| Crystal | Symmetry | Theory | Bulk modulus [GPa] | experiment |
|---|---|---|---|---|
| Hf7N8 | P-1, #2 | r²SCAN | 250 | - |
| CaRh4Bi12 | Im-3, #204 | r²SCAN | 77 | - |
| ZrPd6Cu | P4/mmm, #123 | r²SCAN | 179 | - |
| ordered Na0.5Li0.5GaSi2O6 | C2, #5 | r2SCAN+rVV10 | 130 | - |
| Ca3N2 | Ia-3 | r²SCAN | 73 | - |
| La3Pt8Ga3 | C2/m, #12 | r2SCAN+rVV10 | 134 | - |
| Mn31MoN32 | I4/mmm | r²SCAN | 207 | - |
| Ta2SiC | P63/mmc, #194 | r²SCAN | 237 | - |
| SmCu2Ga2 | P4/nmm, #129 | r²SCAN | 102 | - |
| Sr2Pd2Sb | C2/c, #15 | r²SCAN | 61 | - |
| Ba2InO4 | I4/mmm, #139 | r²SCAN | 96 | - |
| Sr8Bi5I | I-4, #82 | r²SCAN | 29 | - |
| NiZn4 | I4/m, #87 | r²SCAN | 124 | - |
| MgNi2O4 | I41/amd | r2SCAN+U | 168 | - |
| Sn3SbTe2 | Pnma, #62 | r2SCAN+rVV10 | 49 | - |
| PtB26N27 | P1, #1 | r2SCAN+rVV10 | 135 | - |
| TlGaF6 | R-3, #148 | r2SCAN+rVV10 | 43 | - |
| Ti3PtN | Cmcm, #63 | r²SCAN | 204 | - |
| Ba3LaIn4 | P4/mmm, #123 | r²SCAN | 29 | - |
| AgAl7W12O48 | P1, #1 | r²SCAN | 34 | - |
| double perovskite Ba2MgOsO6 | - | r²SCAN | 137 | - |
| TiRh2Cu | P4/mmm, #123 | r2SCAN+rVV10 | 228 | - |
| wurtzite ZnTe | P63mc | r2SCAN+rVV10 | 52 | ZnTe (cubic ZnS type, F-43m): bulk modulus = 51 GPa (mean cation polyhedral modulus, equals crystal's by symmetry) |
| KV3O7 | Pmmn, #59 | r2SCAN+U | 33 | - |